Calculated properties

adsorbate-free Rh (111) facet, surface Rh atom (bonded to 9 Rh, and to O of the adsorbate; 0.1 Å above the adsorbate-free surface's top heavy atom) beside intact adsorbed tBuOH, areal coverage of 1.01 per square nanometer by r²SCAN+rVV10 => shortest bond length Rh-Rh 2.69 Å, longest bond length Rh-Rh 2.71 Å, bond length Rh-O (to the adsorbate) 2.21 Å